{"compound": "amorphous Si₀.₅₆La₀.₃₆Al₀.₀₈O₁.₄₁N₀.₂₅", "method": "r2SCAN+rVV10", "remark": "a learned potential made the glass", "mass density [g/cm^3]": 4.294, "Young's modulus (Y) [GPa]": 93.2, "average cation coordination": 5.21, "mean nearest-neighbour bond distance [Å]": 2.115, "energy of formation [eV per atom]": -3.02}
{"compound": "amorphous Ge₃₅Te₃₅Sn₁₅Se₁₅", "method": "r2SCAN+rVV10", "remark": "a learned potential made the glass", "mass density [g/cm^3]": 5.561, "Young's modulus (Y) [GPa]": 30.6, "mean coordination number ⟨r⟩": 2.99, "mean nearest-neighbour bond distance [Å]": 2.729, "energy of formation [eV per atom]": -0.0658}
{"compound": "amorphous Si₀.₅₆Al₀.₂₃B₀.₂₁O₀.₈₉N₀.₅₉", "method": "DFT-r2SCAN", "remark": "a learned potential made the glass", "DC dielectric constant": 6.42}
{"compound": "amorphous Te₄₂Ge₂₉Si₂₁In₈", "method": "r2SCAN with HSE06's shift", "remark": "a learned potential made the glass; this method failed a lab check: Tauc gap, between like materials", "computed Tauc band gap [eV]": 0.599}
{"compound": "amorphous Bi₂O₃-La₂O₃ (50 mol% La₂O₃, balance Bi₂O₃)", "method": "r2SCAN+rVV10", "remark": "a learned potential made the glass", "mass density [g/cm^3]": 7.163, "Young's modulus (Y) [GPa]": 50.1, "average cation coordination": 5.52, "mean nearest-neighbour bond distance [Å]": 2.364, "energy of formation [eV per atom]": -2.48}
{"compound": "amorphous Si₀.₃₃N₀.₁₇H₀.₅ (density 2.175 g/cm³)", "method": "DFT-r2SCAN", "remark": "a learned potential made the glass", "DC dielectric constant": 7.64}
{"compound": "amorphous SiO₂-B₂O₃-P₂O₅ (molar ratio 68.4:21.7:9.9)", "method": "r2SCAN with HSE06's shift", "remark": "a learned potential made the glass", "computed Tauc band gap [eV]": 7.94, "refractive index at 633 nm": 1.480}
{"compound": "amorphous Si75La25 oxide", "method": "r2SCAN with HSE06's shift", "remark": "a learned potential made the glass", "refractive index at 633 nm": 1.650}